DFT results

| compound | symmetry | case | method | result |
|---|---|---|---|---|
| K3NaPd2Te4 | Pmm2 | - | r2SCAN | magnetic moment per atom 0.00 μ_B/atom |
| CsRb$_2$TaS$_4$ | P2$_1$3, no. 198 | - | HSE06 | volume per atom 34.6 Å³/atom |
| beta-MnS | F-43m | element: Mn | r2SCAN+U+V (U and V by linear response) | largest atomic magnetic moment from r²SCAN+U+V 4.38 Bohr magnetons |
| KNi2F6 | Fm-3m | - | r2SCAN+U | volume per atom 12.9 Å³/atom |
| orthorhombic RuB$_2$ | - | - | PBE | magnetic moment per atom 0.00 μ_B/atom |
| K$_2$ZrSe$_3$ | C2/m, no. 12 | - | PBE | calculated density 3.83 g/cc; atomisation energy per atom 3.99 eV per atom |
| KCr2O4 | P21/m | - | PBE | volume per atom 13.6 Å³/atom |
| AlVO4 | C2/m | - | r2SCAN | magnetic moment per atom 0.00 μ_B/atom |